First-principles data

| Formula | System | Method | Remark | Elastic constant C44 [GPa] | Elastic constant C55 [GPa] | Elastic constant C66 [GPa] |
|---|---|---|---|---|---|---|
| cerium-doped HfO2 in the polar Pca2_1 phase, Ce on 12.5% of cation sites | 0 GPa, Hf28Ce4O64 quasirandom supercell, single configuration, single domain, 1-axis on the long axis, 3-axis on the polarization vector as defined from cubic fluorite | r2SCAN+rVV10 | not checked against measurements | 91 | 87 | 124 |